Crystal, Space group, Method, Result
monoclinic CaLaCrTiO₆, Pc, r²SCAN+U, mean onsite force constant of the calcium atoms 104 N/m; mean onsite force constant of the lanthanum atoms 189 N/m; mean onsite force constant of the chromium atoms 362 N/m; mean onsite force constant of the titanium atoms 343 N/m; mean onsite force constant of the oxygen atoms 188 N/m
wurtzite-stannite Cu2CdGeS4, Pmn21, r²SCAN, mean onsite force constant of the copper atoms 61 N/m; mean onsite force constant of the cadmium atoms 91 N/m; mean onsite force constant of the germanium atoms 235 N/m; mean onsite force constant of the sulfur atoms 150 N/m
clinopyroxene SrMnGe₂O₆, -, r²SCAN+U, mean onsite force constant of the strontium atoms 118 N/m; mean onsite force constant of the manganese atoms 145 N/m; mean onsite force constant of the germanium atoms 567 N/m; mean onsite force constant of the oxygen atoms 241 N/m
luzonite-type In3GaAs4, P-43m, r²SCAN+rVV10, mean onsite force constant of the indium atoms 136 N/m; mean onsite force constant of the gallium atoms 131 N/m; mean onsite force constant of the arsenic atoms 158 N/m
orthorhombic Tb₃ReO₇, Amm2, r²SCAN, mean onsite force constant of the terbium atoms 217 N/m; mean onsite force constant of the rhenium atoms 612 N/m; mean onsite force constant of the oxygen atoms 198 N/m
orthorhombic PrBS₃, Pna2₁, r²SCAN, mean onsite force constant of the praseodymium atoms 112 N/m; mean onsite force constant of the boron atoms 296 N/m; mean onsite force constant of the sulfur atoms 165 N/m
ZnGaAlSe4, I-4, r²SCAN, mean onsite force constant of the zinc atoms 94 N/m; mean onsite force constant of the gallium atoms 157 N/m; mean onsite force constant of the aluminum atoms 174 N/m; mean onsite force constant of the selenium atoms 136 N/m
K2MnF5·H2O, P21/m, r²SCAN+U, mean onsite force constant of the potassium atoms 40 N/m; mean onsite force constant of the manganese atoms 430 N/m; mean onsite force constant of the oxygen atoms 558 N/m; mean onsite force constant of the hydrogen atoms 276 N/m; mean onsite force constant of the fluorine atoms 105 N/m
orthorhombic LaAuTe₂, Pbcm, r²SCAN+rVV10, mean onsite force constant of the lanthanum atoms 84 N/m; mean onsite force constant of the gold atoms 70 N/m; mean onsite force constant of the tellurium atoms 99 N/m
orthorhombic Cu₃VSe₂S₂, Cmm2, r²SCAN, mean onsite force constant of the copper atoms 94 N/m; mean onsite force constant of the vanadium atoms 334 N/m; mean onsite force constant of the selenium atoms 154 N/m; mean onsite force constant of the sulfur atoms 173 N/m
6H-Ba₄Ta₂O₉, P6₃/m, r²SCAN, mean onsite force constant of the barium atoms 99 N/m; mean onsite force constant of the tantalum atoms 572 N/m; mean onsite force constant of the oxygen atoms 179 N/m
hexagonal BaPd₅, P6/mmm, r²SCAN, mean onsite force constant of the barium atoms 67 N/m; mean onsite force constant of the palladium atoms 116 N/m
tetragonal BiCuOS (bismuth copper oxysulfide), P4/nmm, r²SCAN, mean onsite force constant of the bismuth atoms 137 N/m; mean onsite force constant of the copper atoms 36 N/m; mean onsite force constant of the oxygen atoms 132 N/m; mean onsite force constant of the sulfur atoms 88 N/m
tetragonal Ta₂FePtSn₂, I4̄2d, r²SCAN, mean onsite force constant of the tantalum atoms 225 N/m; mean onsite force constant of the iron atoms 228 N/m; mean onsite force constant of the platinum atoms 251 N/m; mean onsite force constant of the tin atoms 206 N/m
triclinic NiInF₆, P1̄, r²SCAN+U, mean onsite force constant of the nickel atoms 487 N/m; mean onsite force constant of the indium atoms 311 N/m; mean onsite force constant of the fluorine atoms 135 N/m
Ca3Sn2O7, Cmc21, r²SCAN, mean onsite force constant of the calcium atoms 136 N/m; mean onsite force constant of the tin atoms 428 N/m; mean onsite force constant of the oxygen atoms 183 N/m
monoclinic Y₂SnSe₄, C2/m, r²SCAN+rVV10, mean onsite force constant of the yttrium atoms 118 N/m; mean onsite force constant of the tin atoms 49 N/m; mean onsite force constant of the selenium atoms 83 N/m
tetragonal Eu₂BrClF₂, P4mm, r²SCAN, mean onsite force constant of the europium atoms 99 N/m; mean onsite force constant of the bromine atoms 60 N/m; mean onsite force constant of the chlorine atoms 46 N/m; mean onsite force constant of the fluorine atoms 74 N/m
BiI2Br, C2/m, r²SCAN+rVV10, mean onsite force constant of the bismuth atoms 97 N/m; mean onsite force constant of the iodine atoms 50 N/m; mean onsite force constant of the bromine atoms 45 N/m
Y2O2(SO4), C2/c, r²SCAN, mean onsite force constant of the yttrium atoms 214 N/m; mean onsite force constant of the sulfur atoms 1261 N/m; mean onsite force constant of the oxygen atoms 309 N/m
trigonal Ti₃O, P312, r²SCAN, mean onsite force constant of the titanium atoms 186 N/m; mean onsite force constant of the oxygen atoms 183 N/m
orthorhombic Ga₂Te₃ (gallium(III) telluride), Imm2, r²SCAN+rVV10, mean onsite force constant of the gallium atoms 125 N/m; mean onsite force constant of the tellurium atoms 106 N/m
orthorhombic SbSBr (antimony sulfobromide), Pnma, r²SCAN+rVV10, mean onsite force constant of the antimony atoms 114 N/m; mean onsite force constant of the sulfur atoms 122 N/m; mean onsite force constant of the bromine atoms 44 N/m
monoclinic Sr₂Mg₂P₃, C2/m, r²SCAN, mean onsite force constant of the strontium atoms 73 N/m; mean onsite force constant of the magnesium atoms 98 N/m; mean onsite force constant of the phosphorus atoms 110 N/m
tetragonal BaGaAlSe₄, P4/nbm, r²SCAN+rVV10, mean onsite force constant of the barium atoms 61 N/m; mean onsite force constant of the gallium atoms 159 N/m; mean onsite force constant of the aluminum atoms 180 N/m; mean onsite force constant of the selenium atoms 118 N/m
hexagonal Y₃MnAlS₇, P6₃, r²SCAN, mean onsite force constant of the yttrium atoms 113 N/m; mean onsite force constant of the manganese atoms 84 N/m; mean onsite force constant of the aluminum atoms 218 N/m; mean onsite force constant of the sulfur atoms 123 N/m
rhombohedral Fe₃SnGe, R3̄m, r²SCAN, mean onsite force constant of the iron atoms 131 N/m; mean onsite force constant of the tin atoms 142 N/m; mean onsite force constant of the germanium atoms 129 N/m
SrAl4O7, Pmn21, r²SCAN, mean onsite force constant of the strontium atoms 66 N/m; mean onsite force constant of the aluminum atoms 476 N/m; mean onsite force constant of the oxygen atoms 296 N/m
hexagonal EuTl₂, P6₃/mmc, r²SCAN, mean onsite force constant of the europium atoms 48 N/m; mean onsite force constant of the thallium atoms 68 N/m
KBaB5O9, P21/c, r²SCAN, mean onsite force constant of the potassium atoms 46 N/m; mean onsite force constant of the barium atoms 112 N/m; mean onsite force constant of the boron atoms 602 N/m; mean onsite force constant of the oxygen atoms 415 N/m
tetragonal TiPd₄Al₅, P4/mmm, r²SCAN, mean onsite force constant of the titanium atoms 139 N/m; mean onsite force constant of the palladium atoms 91 N/m; mean onsite force constant of the aluminum atoms 113 N/m
orthorhombic Ga₂SiF₆, Pnnm, r²SCAN, mean onsite force constant of the gallium atoms 46 N/m; mean onsite force constant of the silicon atoms 596 N/m; mean onsite force constant of the fluorine atoms 163 N/m